Calculated properties

- Bi₂O₃ (P4̄2₁c, No. 114), (001)-plane biaxial strain: +1%, cell clamped out of plane: PET-OMAD-S (machine-learned potential) strain-induced change in total energy 0.621 meV per atom, direction-averaged in-plane stress σip (positive for tension) 0.588 GPa
- CdSiBr6 (R-3): DFT-PBEsol E_form -0.8 eV atom⁻¹
- SrRu₂S₆ (P3̄1m, No. 162): PBEsol+DMFT largest local d moment surviving at long times in the paramagnet 0.000 Bohr magnetons, instantaneous d-shell moment (maximum over sites) 1.331 Bohr magnetons
- Lu6TeO12 (R-3), on the lattice of Sc6TeO12: MS2 theoretical Eg^dir 3.437 eV
- KGdTe₂ (R3̄m, No. 166), uniaxially strained by +1.5% along [11̄00]: SevenNet-0 (machine-learned potential) strain-induced change in total energy 0.825 meV per atom, uniaxial stress (tension positive) 0.490 GPa
- Zr₂Pt₂GaBi (I4̄2d, No. 122), ε_biax = +1% in the (110) plane: DFT-HSE06 theoretical Eg^dir 1.177 eV, hole eff. mass (directional harmonic avg.) 0.407 m_e, strain-induced change in total energy 3.144 meV per atom, direction-averaged in-plane stress σip (positive for tension) 2.339 GPa
- La₂Sb₄O₈BrCl (I4/mmm, No. 139): DFT-HSE06 theoretical Eg^dir 2.558 eV
- Pt2In3 (P-3m1), -4.5% uniaxial strain along [0001]: DFT-r2SCAN (remark: doubtful) strain-induced change in total energy 20.70 meV per atom
- Ba2SiTeSe3 (P21/m): AM05 theoretical Eg^dir 1.990 eV
- In2PAs (P3m1): GFN1-xTB (tight binding) (remark: without LO-TO splitting) highest phonon wavenumber at q = 0 (without LO–TO splitting) 342 cm^-1
- MnZnF₄ (Pnc2, No. 30): PET-OMat-S (machine-learned potential) (remark: not the ground state) isotropic shear modulus μ (Hill approximation) 26.59 GPa, Hill-averaged Young's modulus 71.98 GPa, relative total energy (P1̄ phase taken as zero) -1.35 meV per atom, polycrystalline Poisson's ratio ν (Hill average) 0.353, speed of sound (longitudinal, polycrystalline) 5.250 km/s, polycrystalline transverse sound velocity 2.500 km/s
- CoPtPdCu (P4mm, No. 99), 120° spin spiral: rev-vdW-DF2 theoretical band gap 0.0 eV
- gamma′-Co₄N: SCAN atomic volume 10 A^3/atom
- V₈CrMo₃ (C2/m, No. 12), ε_biax = +1% in the (100) plane: SCAN+rVV10 theoretical band gap 0.0 eV
- C₆H₂Br₂N₂O (P2₁2₁2₁, No. 19), at 1 GPa: rVV10 average electron effective mass 3.72 m_e
- AgCu2PTe4 (I-42m): PBE0 atomic volume 27 A^3/atom